DFT results

[r2SCAN meta-GGA] amorphous multicomponent oxide with In, Ga and Zn cations in a mole ratio of 1:1:4, 12 O atoms (those within 4 Å of the defect) at an O vacancy (charge +2; the missing O was bonded to 2 In and 2 Zn; nearest metals Zn at 2.2 Å, Zn at 2.2 Å, Ga at 2.7 Å, In at 2.8 Å and In at 2.9 Å) (remark: not checked against measurements; a learned potential made the glass; without the cell's charged background, about 0.2 eV higher per unit of positive charge): mean O 1s binding energy shift in the initial-state approximation, relative to the same atoms without the defect = 0.23 eV